AuInSe$_{2}$ [R3m, No. 160] was studied in PBE+D3(BJ), where its softest optical mode frequency at q = 0 (negative if unstable) equals 22.13 cm-1.

Within PET-MAD-S 1.6 (machine-learned potential), Sc$_{5}$InN$_{6}$ [Cmmm, No. 65] is found to have a softest optical mode frequency at q = 0 (negative if unstable) of 156.6 cm-1.

Within SevenNet-0 (machine-learned potential), In2GaAl2P5 [R3m] is found to have a softest optical mode frequency at q = 0 (negative if unstable) of 42.50 cm-1.

Within PET-OMat-S (machine-learned potential), KNaI2 [R-3m] is found to have a softest optical mode frequency at q = 0 (negative if unstable) of 46.21 cm-1.

MgCd$_{4}$SSe$_{4}$ [Imm2, No. 44] was studied in PET-OMAD-S (machine-learned potential), where its softest optical mode frequency at q = 0 (negative if unstable) equals 34.20 cm-1.

Within PBEsol, InCu$_{3}$O$_{2}$ [R$\bar{3}$m, No. 166] is found to have a softest optical mode frequency at q = 0 (negative if unstable) of 75.15 cm-1.

Within PBEsol, ZrTiSi$_{2}$ [Pmc2$_{1}$, No. 26] is found to have a softest optical mode frequency at q = 0 (negative if unstable) of 144.3 cm-1.

Within MACE-MPA-0+D3(BJ) (machine-learned potential), In$_{3}$GaSe$_{4}$ [Cm, No. 8] is found to have a softest optical mode frequency at q = 0 (negative if unstable) of 45.35 cm-1.

Within MACE-MPA-0+D3(BJ) (machine-learned potential), Li$_{3}$Ga$_{2}$AlO$_{6}$ [C2/m, No. 12] is found to have a softest optical mode frequency at q = 0 (negative if unstable) of 155.9 cm-1.

Sr$_{2}$HfTiO$_{6}$ [I4/m, No. 87] was studied in MACE-MPA-0 (machine-learned potential), where its softest optical mode frequency at q = 0 (negative if unstable) equals -39.60 cm-1.

Within PBE, TaPO [P2$_{1}$/c, No. 14] is found to have a softest optical mode frequency at q = 0 (negative if unstable) of 82.26 cm-1.

Within PBE+D3, AgInI4 [P2/m] is found to have a softest optical mode frequency at q = 0 (negative if unstable) of 41.37 cm-1.

Within PBE, Nb$_{4}$V$_{2}$C$_{3}$ [C2/m, No. 12] is found to have a softest optical mode frequency at q = 0 (negative if unstable) of 148.3 cm-1.

Within MACE-MPA-0 (machine-learned potential), Ga$_{3}$NPAs [Cm, No. 8] is found to have a softest optical mode frequency at q = 0 (negative if unstable) of 86.28 cm-1.

Within PET-MAD-S 1.6+D3(BJ) (machine-learned potential), In4Se3S [Pmn21] is found to have a softest optical mode frequency at q = 0 (negative if unstable) of 18.58 cm-1.

Within PET-OMat-S (machine-learned potential), MnFePdNi [Pmm2, No. 25] is found to have a softest optical mode frequency at q = 0 (negative if unstable) of 133.1 cm-1.

BaSrTiO$_{4}$ [I4mm, No. 107] was studied in PBEsol (remark: doubtful), where its softest optical mode frequency at q = 0 (negative if unstable) equals 68.48 cm-1.

Within LDA, TiTaGe$_{2}$ [Amm2, No. 38] is found to have a softest optical mode frequency at q = 0 (negative if unstable) of 94.94 cm-1.

Hg$_{2}$SSe [P3m1, No. 156] was studied in PET-OMAD-S (machine-learned potential), where its softest optical mode frequency at q = 0 (negative if unstable) equals 20.37 cm-1.

Within PBEsol, TaNbP4 [Cm] is found to have a softest optical mode frequency at q = 0 (negative if unstable) of 155.0 cm-1.

BaSnO$_{2}$ [P2$_{1}$/c, No. 14] was studied in PBEsol, where its softest optical mode frequency at q = 0 (negative if unstable) equals 48.17 cm-1 and its ε$_{∞}$ (isotropic average) equals 5.814.

Within PET-MAD-S 1.6+D3(BJ) (machine-learned potential), YSc$_{2}$Al$_{2}$N$_{5}$ [C2/m, No. 12] is found to have a softest optical mode frequency at q = 0 (negative if unstable) of -110.6 cm-1.

ScInSe3 [P3m1] was studied in PET-OMat-S+D3(BJ) (machine-learned potential), where its softest optical mode frequency at q = 0 (negative if unstable) equals 28.06 cm-1.

Within PBEsol+D3, LiO4I [I41/a] (remark: doubtful: it relaxed to a cell whose proportions differ from the given one's by over 8%) is found to have a softest optical mode frequency at q = 0 (negative if unstable) of 53.41 cm-1.

Within SevenNet-0 (machine-learned potential), Ni$_{2}$InSb [Pmn2$_{1}$, No. 31] is found to have a softest optical mode frequency at q = 0 (negative if unstable) of 49.81 cm-1.

IrNiSi$_{2}$ [Pmc2$_{1}$, No. 26] was studied in PBE, where its softest optical mode frequency at q = 0 (negative if unstable) equals 115.5 cm-1.

Within PBEsol, PdNi2 [P-3m1] is found to have a softest optical mode frequency at q = 0 (negative if unstable) of 98.95 cm-1.

NaBiSeTe [R3m, No. 160] was studied in SevenNet-0 (machine-learned potential), where its softest optical mode frequency at q = 0 (negative if unstable) equals 56.24 cm-1.

CuInSTe [R3m, No. 160] was studied in PBEsol, where its softest optical mode frequency at q = 0 (negative if unstable) equals 33.07 cm-1.

Within SevenNet-0 (machine-learned potential), FeCoB2 [Amm2] is found to have a softest optical mode frequency at q = 0 (negative if unstable) of 182.9 cm-1.

Within PET-OMAD-S (machine-learned potential), Hf4ZnSi [I422] is found to have a softest optical mode frequency at q = 0 (negative if unstable) of 86.81 cm-1.

TiNbN$_{2}$ [P$\bar{6}$m2, No. 187] was studied in PBE, where its softest optical mode frequency at q = 0 (negative if unstable) equals 210.3 cm-1.